Calculated properties

PtNiSr3O6 (R-3c), (11-20) face, terminated by 2 Sr, with 2 O beneath; r²SCAN+U; surface energy σ: 1.07 J/m^2
PtPu (Cmcm), (110) face, Pt-terminated, with Pu beneath; r2SCAN; surface energy σ: 1.26 J/m^2
Na6MnTe4 (P63mc), (10-10) surface, ending in Na over 2 Na; r²SCAN+rVV10; surface energy σ: 0.32 J/m^2
TiInAgS3 (Cmcm), (010) face, Ag-terminated, with In beneath; r2SCAN; surface energy σ: 0.42 J/m^2
α-Sr2P2O7, (001) face, SrO2-terminated, with P beneath; r2SCAN; surface energy σ: 1.00 J/m^2
CuGe2As3 (Imm2), (010) face, GeAs-terminated, with CuAs beneath; r2SCAN; surface energy σ: 0.75 J/m^2
columbite Nb2CaO6, (100) face, terminated by a half-occupied layer of Ca, with O beneath; r2SCAN; surface energy σ: 1.33 J/m^2
CaAlF5 (P21/c), (011) surface, ending in F over 2 F and Al; r2SCAN; surface energy σ: 0.65 J/m^2
NbRhCa2O6 (P2_1/c), (010) face, terminated by a half-occupied layer of O, with a half-occupied layer of O, Ca, O, RhNb, O, Ca, 2 O, 2 O and Ca beneath; r2SCAN; surface energy σ: 1.80 J/m^2
LaRu2As2 (I4/mmm), (103) surface, ending in Ru over As; r2SCAN; surface energy σ: 1.09 J/m^2
La5Ge6 (Cmmm), (110) face, Ge-terminated, with La, Ge and La beneath; r2SCAN; surface energy σ: 0.79 J/m^2
BaIr2Si9 (C2/c), (001) surface, ending in Si over 2 Si; r2SCAN; surface energy σ: 1.39 J/m^2
InMgYTe3 (Cmcm), (010) face, In-terminated, with 2 Te beneath; r²SCAN+rVV10; surface energy σ: 0.23 J/m^2
ZnCu2SiSe2S2 (C2), (100) face, terminated by a half-occupied layer of Cu, with SeS beneath; r2SCAN; surface energy σ: 0.43 J/m^2
Bi2In2Te5 (P-3m1), (0001) surface, ending in Te over In; r²SCAN+rVV10; surface energy σ: 0.17 J/m^2
Ruddlesden–Popper Ru2Sr3O7 (I4/mmm), (001) face, O-terminated, with Sr beneath; r2SCAN; surface energy σ: 0.74 J/m^2